formula & symmetry & case & functional & remark & result \\
\hline
LaBiRu2O6 & R3 & neutral O vacancy (5-fold site), 30-atom cell & r2SCAN & doubtful: the average over energy may be far from the value at the Fermi level itself, and can even change the other way & DOS near E$_{F}$ (about ±0.4 eV) 0.643 states/eV per atom \\
orthorhombic Ti$_{2}$TaMoCo$_{8}$ & Pmm2, #25 & - & PBEsol+DMFT & - & long-time d-shell moment in the paramagnet (maximum over sites) 0.342 Bohr magnetons; max. instantaneous d moment 1.819 Bohr magnetons \\
HfCuAl5 & P4/mmm & neutral Hf vacancy, 28-atom cell, from the pure elements & PET-OMAD-S (machine-learned potential) & - & energy of formation 1.45 eV \\
rhombohedral BaRh$_{2}$Zn(11-20) surface & R3m, #160 & 4.4 Å thick film & rev-vdW-DF2 & - & work function 3.80 eV \\
hexagonal Ta$_{2}$VN$_{3}$ & P-6m2, #187 & neutral interstitial boron ($\mathrm{B_{i}}$), supercell size: 24 atoms, reference: pure elements & PBEsol & - & energy of formation 5.20 eV \\
A15 Nb$_{3}$Pt & Pm-3n, #223 & zinc incorporated on the niobium sublattice ($\mathrm{Zn_{Nb}}$), 1 out of 24 & PET-MAD-S 1.6 (machine-learned potential) & - & substitution energy 0.28 eV \\
tetragonal ordered MoGe$_{0.5}$Si$_{1.5}$ & P4mm, #99 & - & MACE-MPA-0 (machine-learned potential) & without LO-TO splitting & highest optical phonon frequency at Γ 394 cm-1 \\
tetragonal CaAg$_{2}$Zn$_{2}$(100) surface & I4/mmm, #139 & 4.2 Å thick film & LDA & - & work function 3.98 eV \\
Al2B2PSb2As & Cm & - & TM & - & DOS near E$_{F}$ (about ±0.4 eV) 0.120 states/eV per atom \\
rhombohedral SrGeF$_{6}$ & R-3m, #166 & - & optB88-vdW & doubtful & hole effective mass m$_{h}$* harmonically averaged over directions 2.886 m_e \\
cubic TiVRhGa(110) surface & F-43m, #216 & 4.3 Å thick film & r²SCAN+D3(BJ)-ATM & - & specific surface energy 2.35 J m-2 \\
rhombohedral ordered Cd$_{0.5}$Hg$_{0.5}$S(11-20) surface & R3m, #160 & 4.1 Å thick film & HSE06@PBE & - & theoretical E$_{g}$ (direct) 2.478 eV \\